{"compound": "HfO2(-111) (monoclinic, hydroxylated, terminal OH 2.3/nm², bridging OH 2.3/nm²)", "system": "band of the O-H stretch of hydrogen-bonded OH bonded to two Hf (one mode per cell) at the reacting site before the step O-H* + AlEt3 → O-AlEt2* + C2H6, 1.3 nm² cell", "method": "r2SCAN+rVV10", "remark": "such values missed their lab check in r2SCAN+rVV10; rough for a hydrogen-bonded group", "anharmonic vibrational frequency in the Morse approximation [cm-1]": 2816}